{"formula": "Mn(O₂CH)₂⁺ → Mn(O₂CH)⁺ + O₂CH (gas phase)", "xc": "ωB97M-V//ωB97X-D3(BJ)", "remark": "not checked against measurements", "D(0 K) [eV]": 3.33}
{"formula": "Sc–Cl bond in gas-phase ScCl", "xc": "PBE0-D3(BJ)//ωB97X-D3(BJ)", "remark": "not checked against measurements; a ground state's spin is unsure", "BDE(0 K) [eV]": 4.64}
{"formula": "Ni_4/hydroxylated α-Al₂O₃(0001) with 15.3 μ-OH per nm²", "case": "most favorable stacked or standing-up configuration", "xc": "r2SCAN+rVV10", "shortest Ni-Ni bond length in the cluster [angstrom]": 2.24, "shortest bond length to surface O [angstrom]": 1.97, "Bader charge transfer from the cluster to the support (positive when the cluster loses electrons) [e]": 0.00, "ms of the cluster (Hirshfeld, net) [Bohr magnetons]": 3.9, "adhesion energy relative to the free cluster frozen in its supported geometry (positive = bound) [eV]": 2.67}
{"formula": "amorphous In-Ga-Zn oxide (In:Ga:Zn = 2:1:2)", "case": "In atom (neighbours O at 2.06, 2.09, 2.09, 2.11 and 2.17 Å; nearest metal Ga at 2.99 Å; 3.77 Å from the defect) at interstitial H (charge 0; as H on metal; nearest metals Zn at 1.7 Å, Zn at 1.8 Å, In at 2.9 Å, In at 3.3 Å and In at 3.5 Å)", "xc": "HSE06 on r2SCAN geometries", "remark": "a learned potential made the glass; the structure isn't a minimum in HSE06; this method's Ga and In couplings were 30 to 70% too small in two measured radicals; the isotropic part lacks core polarization; this form is never the stable one in HSE06", "¹¹⁵In hyperfine tensor average (Axx + Ayy + Azz)/3 [MHz]": -77.7, "principal hyperfine parameter Aii of ¹¹⁵In (smallest in magnitude) [MHz]": -74.0, "middle eigenvalue of the In-115 hyperfine matrix (ordered by magnitude) [MHz]": -78.6, "¹¹⁵In hyperfine coupling tensor principal component (largest in magnitude) [MHz]": -80.6}
{"formula": "[Y(HO₂)(H₂O)₆]²⁺ in aqueous solution", "case": "dodecahedral, singlet, ligand bound by 1 O and 1 OH, protonated at coordinated O; ligand, in any protonation state: peroxide", "xc": "B3LYP-D4/C-PCM with 12 explicit outer waters", "average Y–O(ligand) bond length [angstrom]": 2.258, "mean bond length from Y to the ligand's OH [Å]": 2.420, "average yttrium–water bond length [angstrom]": 2.419, "number of hydrogen bonds accepted from the solute by outer-shell water molecules": 13, "no. of H-bonds accepted from outer H₂O": 6}
{"formula": "HfO₂ in the antipolar Pbca structure, dual-substituted on the cation sublattice with 6.25% Lu and 6.25% Nb", "case": "fully relaxed, single Hf₂₈Lu₂Nb₂O₆₄ SQS", "xc": "r2SCAN+rVV10", "remark": "not checked against measurements", "smallest pseudocubic lattice constant [angstrom]": 4.995, "intermediate-length cell edge in the pseudocubic setting [angstrom]": 5.053, "max(apc, bpc, cpc) [angstrom]": 5.221}
{"formula": "conversion of adsorbed WOCl₄ and adsorbed SiH₃ into adsorbed WOCl₃ and adsorbed SiH₃Cl on Si-terminated tetragonal WSi₂(112)", "xc": "harmonic transition-state theory on optB88-vdW//rev-vdW-DF2", "remark": "the same calculation in rev-vdW-DF2 missed its lab check on barriers; the surface itself rearranges; further bonds break past the saddle", "log₁₀(k_−1/s⁻¹), reverse step, per site with θ = 1 for each reacting adsorbate, T = 300 °C": 3.1}
{"formula": "SiN(CH3)2 adsorbed on Co/Si-terminated CoSi(100)", "xc": "r2SCAN+rVV10//rev-vdW-DF2", "remark": "the same calculation in rev-vdW-DF2 missed its lab check; the slab's lower magnetic state isn't used", "formation energy w.r.t. CH₄(g) + NH₃(g) + SiH₄(g) + H₂(g) [eV]": 0.87}
{"formula": "a-SiO₂ slab with 4.1 surface OH per nm²", "case": "inhibitor layer of butylamine (bound by BuNH2 + OH* → C4H10N* + H2O), in-plane cell area 1.45 nm²", "xc": "r2SCAN+rVV10", "remark": "this method missed its lab check on layers' densities and losses; one patch of a glass that a learned potential made; the full layer is unfavourable at 200 °C and 100 Pa; the slab has a lower form; this layer may not form", "areal density at saturation (limit: no sites left, or further molecules bound more than 0.6 eV less strongly than the first) [molecules per nm²]": 3.4}
{"formula": "amorphous In-Ga-Zn-O (In:Ga:Zn = 4:2:3)", "case": "In atom (bonded to 6 O; to 5 O without the defect; 2.05 Å from the defect) at an O vacancy (charge +2; the missing O was bonded to 3 In and 1 Ga; nearest metals In at 2.0 Å, In at 2.4 Å, In at 2.7 Å, Ga at 2.9 Å and In at 3.2 Å)", "xc": "LAK on r2SCAN geometries", "remark": "such values missed their lab check, which had only other elements; a learned potential made the glass; the sign means little, as η is near 1", "¹¹⁵In quadrupolar coupling constant C_Q [MHz]": -169}
{"formula": "the aqueous cleavage of the Si-H bond of Si(SiH3)3-H (a cluster model of silicon) by two HF", "case": "3 further explicit waters, etchant at 1 mol/L, its parts already together, direct path with no adduct", "xc": "ωB97M-V/SMD//B3LYP-D4", "remark": "this method missed its lab check", "Gibbs free energy of the reactant complex relative to the separated reactants at 25 °C [kJ/mol]": 33.4, "transition-state Gibbs energy with respect to the separated reactants at 25 °C (Si-F bond forming, Si-H bond breaking, 5 hydrogen transfers) [kJ/mol]": 101.2, "ΔG of the product complex vs. separated reactants (25 °C) [kJ/mol]": -18.9}
{"formula": "one Ge-for-Al substitution 2.3 Å deep in θ-CuAl₂(001) with Al termination", "xc": "rev-vdW-DF2", "remark": "this method missed its lab check on pure metals", "ΔE_sub (Ge from Ge(s), Al to Al(s)) [eV]": 0.50}
{"formula": "the reaction MoCl* + H* → Mo* + HCl* on Si-terminated Mo5Si3(110)", "xc": "r2SCAN+rVV10//rev-vdW-DF2", "remark": "this method puts whole depositions too far uphill", "reaction energy with each species adsorbed separately [eV]": 2.68}
{"formula": "amorphous InGaZnO4", "case": "O atom (bonded to 2 In, 1 Ga and 1 Zn; 3.01 Å from the defect) at an O vacancy holding one H (charge +1; as H on metal; the missing O was bonded to 2 In and 1 Zn; nearest metals In at 2.1 Å, In at 2.1 Å, Zn at 2.3 Å, Ga at 2.9 Å and Zn at 3.1 Å)", "xc": "r2SCAN meta-GGA", "remark": "not checked against measurements; a learned potential made the glass; the structure isn't a minimum in HSE06; without the cell's charged background, about 0.2 eV higher per unit of positive charge; with the core hole its sign may differ", "initial-state O 1s core-level binding energy shift relative to the O average in the defect-free film [eV]": -0.07, "initial-state ΔBE(O 1s) vs. the same atom without the defect [eV]": 0.23}
{"formula": "gas-phase reaction Al(C2H5)3 → AlH(C2H5)2 + C2H4", "xc": "transition-state theory on ωB97M(2)//PBE0-D3(BJ) with Lindemann falloff", "remark": "the same calculation in ωB97M-V missed its lab check on main-group rates", "base-10 logarithm of the reaction rate constant in s⁻¹ at 300 °C in N₂ at 100 Pa": 0.6}
{"formula": "gaseous Sr(C5Me5)2", "case": "name: bis(pentamethylcyclopentadienyl)strontium", "xc": "ωB97M-V//ωB97X-D3(BJ)", "remark": "more diffuse functions might bind the anion more", "ΔE for anion relaxation from the neutral equilibrium structure [eV]": -0.13}
{"formula": "polar orthorhombic (Pca21) ZrO2 with In on 6.25% of the cation sites and Nb on 6.25% of the cation sites", "case": "stress-free, one quasi-random Zr28In2Nb2O64 cell, single domain, axis 1 the long one and 3 along the polarization as counted from fluorite", "xc": "DFT (PBEsol)", "remark": "not checked against measurements", "e33 [C/m²]": -1.61, "e31 [C/m²]": -1.99, "e32 [C/m²]": -1.83, "e15 [C/m²]": -0.29, "e24 [C/m²]": 0.80}
{"formula": "rutile TiO2 with 1 Zr for Ti in 8 formula units", "case": "stress-free, space group C2/m, the ideal rutile cell's axes a ≤ b, single domain at 0 K and fixed strain", "xc": "r2SCAN+rVV10 with its own Born charges and ε∞", "remark": "this method missed its lab check; undoped rutile TiO2 comes out much too soft", "static κ along the a axis": 155, "zero-frequency dielectric constant for E ∥ b": 155, "static εr along c": 233}
{"formula": "bare Mo(110)", "case": "reaction Mo(cht)(CO)3 → Mo(cht)(CO)2* + CO* (Mo(cht)(CO)3 = tricarbonyl(cycloheptatriene)molybdenum) at a full inhibitor layer of aniline (bound by aniline → C6H6N* + ½ H2; 2.6 per nm²), 1.54 nm² cell, gas at 10 Pa", "xc": "transition-state theory on optB88-vdW//r2SCAN+rVV10", "remark": "not checked against measurements; a higher saddle may lie on the way; from a constrained structure, not a true saddle; its electronic state is in doubt; with estimated vibrations", "Arrhenius activation energy Ea with the adsorbed state as initial state, T = 250 °C [eV]": 1.94, "log10 of the rate constant from the adsorbed state in s⁻¹ at 250 °C": -9.0}
{"formula": "zirconium diboride", "sg": "P6/mmm", "case": "structure type AlB₂, shear plane (112̄0), shear direction [0001], other σij = 0", "xc": "r2SCAN meta-GGA", "remark": "past the first instability in r2SCAN", "stiffness of the softest long-wavelength acoustic mode at a shear strain of 24.5% [GPa]": 57.3}
{"formula": "a shorted capacitor of tetragonal (P4mm) PbTiO3 (001) between Pt(001) electrodes", "case": "17 cation planes thick, ending in PbO, at -1% biaxial strain, fcc Pt strained to fit the film, abrupt single-domain model, at the interface that the polarization points toward", "xc": "r2SCAN+rVV10", "remark": "not checked against measurements", "number of contacts from film Pb to electrode Pt, normalized by interface area [per nm²]": 6.8, "minimum d(Pb–Pt) across the interface (film Pb, electrode Pt) [angstrom]": 2.65, "mean interfacial bond length between film Pb and electrode Pt [angstrom]": 2.65}
{"formula": "pristine Ru(0001)", "case": "reaction RuCpEt(CO)2 → C9H9O2Ru* + H* (by C-H scission; RuCpEt(CO)2 = dicarbonyl(cyclopentadienyl)(ethyl)ruthenium) at a full inhibitor layer of acetic acid (bound by AcOH → C2H3O2* + ½ H2; 7.6 per nm²), less one molecule per cell,, in-plane cell area 1.57 nm²", "xc": "r2SCAN+rVV10", "r‡(C–H) for the reacting atoms [angstrom]": 1.96, "r‡(H–Ru) for the reacting atoms [angstrom]": 1.79, "r‡(C–Ru) for the reacting atoms [angstrom]": 2.97}
{"formula": "complex of one Hf-site Y dopant and one O vacancy at the (011)-oriented head-to-tail 90° domain wall of polar orthorhombic HfO₂ (Pca21)", "case": "a twin that exchanges b and c, by the operation (a,c,b), charge +1, defect at (0.5, 0, 0.5) and (0.25, -0.25, 0.75) of the non-polar parent's cell, 3-fold O site, one defect per 74 Å² of wall, wall moving with oxygen staying in its cation tetrahedron", "xc": "r2SCAN on r2SCAN+rVV10 geometries", "remark": "not checked against measurements", "activation energy for motion of an equal area of pristine domain wall [eV]": 0.064}
{"formula": "isolated He⁰–V⁰ atom pair", "case": "lowest state found, E(AB) − E(A) − E(B)", "xc": "scalar-relativistic LDA", "remark": "not checked against measurements", "V(r = 0.05 Å) [eV]": 9299.7, "V(r = 0.07 Å) [eV]": 5906.4, "V(r = 0.1 Å) [eV]": 3506.6, "V(r = 0.125 Å) [eV]": 2478.5, "V(r = 0.15 Å) [eV]": 1845.2, "V(r = 0.2 Å) [eV]": 1122.5}